## Y4Te3S2 (101) (space group C2/m, No. 12)
r²SCAN results
surface energy: 0.48 J/m²

## zirconium titanium germanide (Zr2Ti3Ge4) (space group P21/c, No. 14), (11-3) surface
r²SCAN results
E_vac − E_F: 3.86 eV

## Sr2Mg12Pt7 (space group P-6), (21-30) surface
r²SCAN results
surface energy: 1.01 J/m²

## Pd-Cu-Ga compound PdCu5Ga2 (space group Pbam, No. 55), (201) surface
r²SCAN results
surface energy: 1.26 J/m²

## kesterite-type Cu2ZnGeTe4 (101)
r²SCAN+rVV10 results
surface energy: 0.55 J/m²

## W-Mo compound WMo (space group Fd-3m, No. 227), interstitial N (N_i)
r²SCAN results
remark: sensitive to the k-mesh
N binding energy (one added atom): -0.89 eV

## rutile MnF2
r²SCAN results
largest site-resolved magnetic moment: 4.22 Bohr magnetons
magnetization: 0.00 T
energy gain of the FM state over the most stable alternative spin configuration: -32.2 meV per magnetic atom
expt.: ordered moment = 5 μB (rutile, for Mn)

## Sc2WO6 (space group P42/mnm), neutral O vacancy
r²SCAN results
vacancy-induced change in total magnetic moment: 2 Bohr magnetons

## Li2NiTiO4 (space group P2/m)
r²SCAN+U results
enthalpy of formation: -2.43 eV atom⁻¹

## BaMnB2O5 (space group P21/c, No. 14)
r²SCAN+U results
volume: 13.0 Å^3/atom

## K2HgSnTe4 (space group I-42m)
HSE results
theoretical minimum direct band gap: 1.36 eV
theoretical SOC-corrected band gap: 0.93 eV

## strontium lanthanum iron oxide (SrLaFeO4) (space group I4mm, No. 107)
HSE results
theoretical minimum direct band gap: 3.62 eV
mass per unit volume: 6.10 g/cm3
E_compound − E_competing phases: 15 meV per atom